First-principles data

Calculations on SiAl7 (space group P4/mmm, tetragonal) with PBE+D3(BJ) yield an electronic density of states near the Fermi level (within about 0.4 eV) of 0.411 states/eV per atom.
With r2SCAN+D3(BJ)-ATM, we obtain for BiSbS3 (space group P21/m, monoclinic) a mean atomic volume of 26.0 Å³/atom.
With GGA-PBEsol, we obtain for the (111) surface of fluorite-type PtSn2 (space group Fm-3m) (3.7 Å film) an average nearest-neighbor distance of 2.763 Å, a film thickness measured between the outermost atomic centers of 1.656 Å and a shortest interatomic distance of 2.763 Å.
With rigid-ion Morse (force field), we obtain for Li2TiO3 (lithium metatitanate) (space group C2/c, monoclinic) a mean atomic volume of 8.9 Å³/atom.
Calculations on Bi2V2O7Cl (space group P1, triclinic) (close dopant pair) with r²SCAN yield a unit cell dimension a of 6.795 Å, a lattice parameter b of 7.167 Å, a cell length c of 8.293 Å and a minimum distance between the two chlorine atoms of 3.672 Å.
With GGA-PBEsol, we obtain for the (110) surface plane of bcc iron (space group Im-3m, cubic) (9.9 Å thin film) an electronic density of states near the Fermi level (within about 0.2 eV) of 1.148 states/eV per atom, a spin polarisation near the Fermi level of 21.81 % and a largest on-site spin moment of 2.427 Bohr magnetons.
With PET-OMAD-S (machine-learned potential), we obtain for a neutral Hf vacancy (next to 6 N) in Hf4CN3 (space group R-3m) (32-atom cell, from the pure elements) a defect formation energy of 2.78 eV.
Calculations on the (11-20) surface plane of La2ScFeO6 (space group P-6m2, hexagonal) (3.8 Å thin film) with GGA-PBE (remark: not the ground state) yield a γ_surf of 0.56 J m⁻².